DFT results

orthorhombic MgSc2O4 in Cmcm, orthorhombic by r²SCAN → energy of formation -3.48 eV/atom
rhombohedral CsLaO2 in R-3m, rhombohedral by HSE → calculated smallest direct gap 3.988 eV
CdTe, ε_[001] = +3%, uniaxial by HSE → calculated smallest direct gap 1.441 eV; vs experimental value: unstrained CdTe (F-43m): band gap 1.45 eV (bulk)
TiVTaS6 in P3m1, on the lattice of TiSnTaS6 by r2SCAN+D3(BJ) → net moment 0.12 μB/atom
Ni4Zn3Al in I4/mmm by GGA-PBEsol → volume 11.5 Å³/atom
trigonal CV2 in P-3m1, trigonal, +5.4% [0001]/[1-100] shear strain by GFN1-xTB (tight binding) → lowest optical phonon at the zone centre (negative if imaginary) 149.2 cm⁻¹
orthorhombic ordered Zr3Se0.5S1.5 in Amm2, orthorhombic by rVV10 → volume 20.6 Å³/atom
cubic In4BiSb3 in P-43m, cubic by r²SCAN (remark: without LO-TO splitting) → top optical phonon 168 cm-1
tetragonal AlB2As3 in I-4m2, tetragonal, P = 7.5 GPa by GGA-PBEsol (remark: doubtful: two programs disagree under PBEsol) → mean lattice thermal conductivity at 300 K 79.47 W/(m K), lattice thermal conductivity across the c axis at 300 K 94.55 W/(m K), lattice thermal conductivity along the c axis at 300 K 49.33 W/(m K), mean lattice thermal conductivity at 300 K with a single isotope of each element 80.59 W/(m K)
wolframite-type MgWO4 in P2/c, monoclinic, -2% biaxial strain parallel to (001) by r²SCAN → lowest optical phonon at the zone centre (negative if imaginary) 100.3 cm⁻¹
tetragonal TaZnPtNi in I-4m2, tetragonal by PET-OMat-S (machine-learned potential) (remark: without LO-TO splitting) → top optical phonon 211 cm-1
MgBe2HgTe4 in P-42m by r2SCAN+D3(BJ) → hole mass (harmonic mean over directions) 0.258 m_e
trigonal RbLi2ScP2 in P-3m1, trigonal by HSE03 → calculated smallest direct gap 1.489 eV
orthorhombic BaMgPt2O6 in Amm2, orthorhombic by GGA-PBEsol (remark: without LO-TO splitting) → top optical phonon 703 cm-1
rhombohedral CaZn2WO6 in R3, rhombohedral by HSE → energy of formation -2.11 eV/atom
tetragonal NbMoSi4 in P4/mmm, tetragonal by SCAN+rVV10 → energy of formation -0.45 eV/atom
Ir6SiGe in I-42m by r2SCAN-L → density of states within about 0.2 eV of the Fermi level 0.607 states/eV per atom
tetragonal Ni2CuIn in P4/mmm, tetragonal by GGA-PBEsol → energy of formation -0.09 eV/atom
orthorhombic BaPdZn2Ge in Imm2, orthorhombic, P = 2 GPa by PET-MAD-S 1.6 (machine-learned potential) (remark: without LO-TO splitting) → top optical phonon 212 cm-1
trigonal AuCuCoSn in P3m1, trigonal by HSEsol → lowest optical phonon at the zone centre (negative if imaginary) 101.0 cm⁻¹
tetragonal BaMn2Sb2 in I4/mmm, tetragonal, ε_[100] = +3%, uniaxial by LDA (remark: not the ground state) → net moment 1.34 μB/atom
trigonal AlAgSeS in P3m1, trigonal by GGA-PBEsol (remark: without LO-TO splitting) → top optical phonon 440 cm-1
tetragonal MoFe2ScN in P4/mmm, tetragonal by PBEsol+DMFT (remark: not the ground state) → largest lasting moment of a d shell in the paramagnet 1.336 μB, largest instantaneous moment of a d shell 2.134 μB, mass enhancement of the quasiparticles 2.553
Cs2SiCl6 in Fm-3m by MACE-MPA-0 (machine-learned potential) → lowest optical phonon at the zone centre (negative if imaginary) 46.01 cm⁻¹
orthorhombic Ti2VSi2Ge in Cmmm, orthorhombic by PET-MAD-S 1.6 (machine-learned potential) → energy of formation -0.41 eV/atom
rhombohedral Nb3Mo3Pt2 in R32, rhombohedral by SevenNet-l3i5 (machine-learned potential) → bulk modulus 230 GPa
orthorhombic ordered Mg0.25Zn0.75S0.75Te0.25 in Amm2, orthorhombic by PET-MAD-S 1.6 (machine-learned potential) → bulk modulus 62 GPa
tetragonal CaY2Au3 in P4/mmm, tetragonal by PET-MAD-S 1.6 (machine-learned potential) → elastic constant C44 24.05 GPa, Poisson's ratio (Hill average) 0.313, longitudinal speed of sound in a polycrystal 3.232 km/s, transverse speed of sound in a polycrystal 1.687 km/s, elastic Debye temperature 196.1 K
ZnPb3S3Se in R3m by PET-MAD-S 1.6 (machine-learned potential) → energy of formation -0.64 eV/atom
orthorhombic K4H3Br in Pmmm, orthorhombic by GGA-PBEsol → elastic Debye temperature 248.7 K
monoclinic ordered Hf0.5Zr0.5GeO4 in Cm, monoclinic by GGA-PBEsol → mean electron mass 0.61 m_e
trigonal GaAl2BAs4 in P3m1, trigonal by r²SCAN → energy of formation -0.28 eV/atom